When Ni-doped Σ5 (310)[001] symmetric tilt grain boundary in fcc Al (interstitial, 3.96 solute atoms per nm²) is calculated with r2SCAN, the shortest nickel-aluminum distance is 2.37 angstrom and the expansion normal to the boundary relative to the clean boundary is 0.22 angstrom.